compound, system, theory, remark, result
Al(111) (clean surface), "surface Al atom (bonded to 8 Al, and to Ru of the adsorbate; 0.2 Å above the adsorbate-free surface's top heavy atom) beside the adsorbed product of the step RuCp2 → Ru(C5H5)* + C5H5*, coverage 0.91 per nm²", PBEsol ΔSCF on r2SCAN+rVV10 geometries, "its lab check passed, but had no case like this; the product may have lower forms", "Al 2p3/2 core-level binding energy (CLBE, Fermi-level reference, aligned to one measured peak) 72.85 eV; Al 2p3/2 binding energy shift relative to the substrate peak 0.20 eV"
AlN(0001) surface with three F atoms per four surface Al atoms, "surface Al atom (bonded to F and 3 N; 1.7 Å below the adsorbate-free surface's top heavy atom; one of 3 alike) beside intact adsorbed ZnEt2, coverage 1.00 per nm²", HSE06 ΔSCF on r2SCAN+rVV10 geometries, "its lab check passed, but had no case like this; the slab has an unscreened polarization field; the slab's own field lowers the top's lines by roughly 0.55 eV against the substrate's; its calibration, in a metal, may not carry over; at best metastable, as a reacted form is lower; a bond of the surface opens", "Al 2p3/2 BE (vs. E_vac of the adsorbate-free surface, one-point calibration to experiment) 79.72 eV"
"Si3N4(10-10) (β phase, NH2: 4.5 nm⁻², NH: 4.5 nm⁻²)", "Al atom (bonded to 2 C and Cl, and to N of the surface) of intact adsorbed AlMe2Cl, coverage 0.76 per nm²", r2SCAN ΔSCF on r2SCAN+rVV10 geometries, "its lab check passed, but had no case like this; its calibration, in a metal, may not carry over", "Al 2p3/2 BE (vs. E_vac of the adsorbate-free surface, one-point calibration to experiment) 77.63 eV"
hydroxylated anatase TiO2(001) at a terminal OH coverage of 4.7 nm⁻², "Al atom (in AlCl2; bonded to 2 Cl, and to 2 O of the surface) of the adsorbed product of the step O-H* + AlCl3 → O-AlCl2* + HCl, coverage 0.78 per nm²", HSE06 ΔSCF on r2SCAN+rVV10 geometries, "its lab check passed, but had no case like this; the real surface's full reconstruction is left out; its calibration, in a metal, may not carry over; the product may have lower forms", "Al 2p3/2 BE (vs. E_vac of the adsorbate-free surface, one-point calibration to experiment) 79.90 eV"
OH-terminated amorphous HfO2 (6.7 OH nm⁻²), "Al atom (bonded to H and 2 C, and to O of the surface) of intact adsorbed AlHMe2, coverage 0.84 per nm²", r2SCAN ΔSCF on r2SCAN+rVV10 geometries, "its lab check passed, but had no case like this; one small patch, and a learned potential made the glass; its calibration, in a metal, may not carry over", "Al 2p3/2 BE (vs. E_vac of the adsorbate-free surface, one-point calibration to experiment) 77.00 eV"
clean amorphous Al2O3 surface, "surface Al atom (bonded to 3 O, and to C of the adsorbate; 0.2 Å below the adsorbate-free surface's top heavy atom) beside reacted GaMe3 (split into C2H6Ga (on O) and CH3 (on Al)), coverage 0.90 per nm²", HSE06 ΔSCF on r2SCAN+rVV10 geometries, "its lab check passed, but had no case like this; one small patch, and a learned potential made the glass; its calibration, in a metal, may not carry over; other products may be lower", "Al 2p3/2 BE (vs. E_vac of the adsorbate-free surface, one-point calibration to experiment) 78.95 eV"
Mo(110) (clean surface), "Al atom (bonded to 3 H and N, and to 3 Mo of the surface) of intact adsorbed AlH3(NMe3), coverage 0.89 per nm²", PBEsol ΔSCF on r2SCAN+rVV10 geometries, "its lab check passed, but had no case like this; its calibration, in a metal, may not carry over; at best metastable, as a reacted form is lower", "Al 2p3/2 core-level binding energy (CLBE, Fermi-level reference, aligned to one measured peak) 73.15 eV"